Task: estimate the r²SCAN result for the (10-11) surface of Lu2Co3Al (R-3m).
Answer: E_surf 1.84 J m⁻²

Task: estimate the r2SCAN+rVV10 result for the (100) surface plane of B1 lanthanum monosulphide.
Answer: E_surf 0.80 J m⁻²

Q: What does r2SCAN+rVV10 give for the (111) surface plane of monoclinic Y₂GaSn (P2₁/m)?
A: The E_surf is 1.17 J m⁻².

Task: estimate the r2SCAN+rVV10 result for the (041) surface plane of orthorhombic Y₃Pd₂Ag₃ (Cmcm).
Answer: E_surf 1.32 J m⁻²